According to r²SCAN, Al2TeO6 in P42/mnm has a Pugh ratio (K/G) of 1.55, a longitudinal acoustic velocity of 8.92 km s⁻¹, a transverse sound velocity of 5.25 km s⁻¹, a mean sound velocity vm of 5.82 km s⁻¹, a Debye characteristic temperature of 815 K and a minimal lattice thermal conductivity (k_min) of 2.4 W m-1 K-1.